DFT results

| crystal | space group | theory | remark | result |
|---|---|---|---|---|
| NbTiPtSe6 | P3m1 | BEEF-vdW | - | theoretical electronic band gap 0.0 eV |
| Hf2VRu | P4/mmm | GGA-PBEsol | not the ground state; without LO-TO splitting | highest optical phonon frequency at Γ 235 cm^-1 |